Simulation summary

## gas-phase protolysis Co(tmeda)Cl2 + HCOOH → Co(tmeda)(HCOO)Cl + HCl, tmeda: tetramethylethylenediamine
ωB97X-D3(BJ) results
length of the reacting Co–Cl bond in the first reactant: 2.21 Å
Mayer bond order (MBO) of the reactive Co–Cl bond in the first reactant: 0.85
atomic charge of Co in the first reactant from Hirshfeld population analysis: 0.26 e
length of the reacting H–O bond in the second reactant: 0.97 Å
BO_Mayer(H–O) of the reacting bond in reactant 2: 0.95

## gaseous CoCl2(NHMe2)⁺, quintet, cation of: dichloro(dimethylamine)cobalt
ωB97X-D3(BJ) results
Co–Cl distance (center to ligand): 2.050 Å
Co-N internuclear distance: 2.016 Å
angle subtended at Co by two Cl atoms: 133 °
Cl–Co–N angle: 112 °

## the reactant complex of the gas-phase abstraction Co(tmeda)Cl2 + SiH3 → Co(tmeda)Cl + SiH3Cl, triplet; tmeda: tetramethylethylenediamine
ωB97X-D3(BJ) results
remark: spin-contaminated
interatomic distance R(Co-Cl) for the bond cleaved during the reaction: 2.21 Å
Mayer bond index of the Co-Cl bond that the reaction cleaves: 0.81
Si–Cl distance (bond formed in the reaction): 2.87 Å
MBO of the Si–Cl bond that forms in the reaction: 0.13

## gaseous CoCl(CO), name: carbonylchlorocobalt
ωB97X-D3(BJ) results
Co-Cl internuclear distance: 2.145 Å
Co-C internuclear distance: 1.819 Å
C–Co–Cl angle: 180 °

## the gas-phase silylation Co(tmeda)Cl2 + SiH4 → Co(tmeda)(SiH3)Cl + HCl, tmeda: tetramethylethylenediamine
ωB97X-D3(BJ) results
length of the reacting Co–Cl bond in the first reactant: 2.21 Å
Mayer bond order (MBO) of the reactive Co–Cl bond in the first reactant: 0.85
atomic charge of Co in the first reactant from Hirshfeld population analysis: 0.26 e
length of the reacting H–Si bond in the second reactant: 1.48 Å
BO_Mayer(H–Si) of the reacting bond in reactant 2: 0.96

## gaseous CoCl2(thf), thf: tetrahydrofuran
PBE0-D3(BJ) results
coordination bond length Co-Cl, central atom to ligand: 2.145 Å
coordination bond length Co-O, central atom to ligand: 2.006 Å
IAO atomic charge at the Co centre: 1.22 e
QTAIM charge on the central Co: 1.22 e

## reactant adduct in the vapor-phase protolysis step CoCl₂ + N₂H₄ → Co(NH₂NH)Cl + HCl, S = 3/2
ωB97X-D3(BJ) results
interatomic distance R(Co-Cl) for the bond cleaved during the reaction: 2.17 Å
Mayer bond index of the Co-Cl bond that the reaction cleaves: 0.93
interatomic distance R(H-N) for the bond cleaved during the reaction: 1.02 Å
Mayer bond index of the H-N bond that the reaction cleaves: 0.97
Co–N distance (bond formed in the reaction): 2.09 Å
MBO of the Co–N bond that forms in the reaction: 0.45